Calculated properties

Task: estimate the GGA-PBEsol result for polar orthorhombic (Pca21) Hf0.5Zr0.5O2 with Sb on 12.5% of the cation sites and compensating vacancies on 3.12% of the O sites (stress-free, one quasi-random Hf14Zr14Sb4O62 cell).
Answer: average clamped static dielectric constant 28.4, static dielectric constant along the long a axis at fixed strain 24.3, static dielectric constant along b at fixed strain 29.5 and εcc(0) at fixed strain, c being the polar axis 31.4

Task: estimate the GGA-PBEsol result for polar orthorhombic (Pca21) Hf0.5Zr0.5O2 with Y on 3.12% of the cation sites and H on 1.56% of the anion sites (stress-free, one quasi-random Zr16Hf15YO63H cell).
Answer: average clamped static dielectric constant 24.2, static dielectric constant along the long a axis at fixed strain 21.1, static dielectric constant along b at fixed strain 26.4 and εcc(0) at fixed strain, c being the polar axis 25.1